Simulation summary

Crystal & Case & Method & Remark & ⁶⁷Zn C_Q [MHz] \\
\hline
amorphous InGaZnO₄ quenched at 3 K/ps & Zn atom (bonded to 4 O; 2.91 Å from the defect) (the lower in coupling of 2 such) at an O vacancy holding one H (charge -1; as H on metal; the missing O was bonded to 2 In and 1 Zn; nearest metals Zn at 1.4 Å, Ga at 1.5 Å, In at 2.4 Å, Zn at 2.9 Å and Zn at 3.5 Å) & HSE06 on r2SCAN geometries & such values missed their lab check; a learned potential made the glass; metals trap two of the electrons, and in HSE06 such forms are almost never as stable as charge +1 & 28.0 \\